Q: What does DFT (LDA) give for cubic PtSiTi (F-43m) (under 8 GPa pressure)?
A: The computed minimum vertical band gap is 1.685 eV.